Calculated properties

At the r²SCAN+rVV10 level, the (010) facet of Cs5RbPtTe2 [Pnma, orthorhombic] shows a surface energy of 0.30 J/m2.
At the r2SCAN level, the (014) facet of calcium tin oxide [Pnma, orthorhombic] shows a surface energy of 1.51 J/m2.
At the r2SCAN level, the (100) facet of SrCu2O2 [Immm, orthorhombic] shows a surface energy of 0.46 J/m2.
At the r²SCAN+rVV10 level, the (170) facet of Mg2In3 [Cmmm, orthorhombic] shows a surface energy of 0.68 J/m2.
At the r2SCAN level, the (10-11) facet of rhenium diboride [R-3m, rhombohedral] shows a surface energy of 2.62 J/m2.
According to r²SCAN+rVV10, the (010) surface of TlSr2Cl5 [P21/c] has a surface energy of 0.32 J/m2.
According to r2SCAN, the (0001) facet of Zr4C3Te2 [P6_3/mmc, hexagonal] has a surface energy of 0.04 J/m2.
According to r2SCAN, the (100) facet of Bi10Ge4O23 [P1, triclinic] has a surface energy of 0.57 J/m2.